VAl2 intermetallic in I4/mmm by LDA (remark: not the ground state; doubtful) -> cell volume per atom 14.1 A^3/atom
HfPtMn intermetallic in I4mm by PBEsol+SOC -> density of electronic states g(E) within roughly 0.4 eV on either side of the Fermi level 0.682 states/eV per atom, max. atomic spin moment m_s 3.185 μB, largest magnitude of the atomic orbital moment μ_L 0.039 μB
scandium aluminum tantalum oxide ScAlTa2O8 in P2, at the lattice parameters of LuAlTa2O8 by PBEsol -> calculated bandgap energy 3.38 eV
Co2Pt6Ni in Fmmm by N12 -> density of electronic states g(E) within roughly 0.2 eV on either side of the Fermi level 1.054 states/eV per atom, spin polarization near the Fermi level -53.22 %, max. atomic spin moment m_s 1.892 μB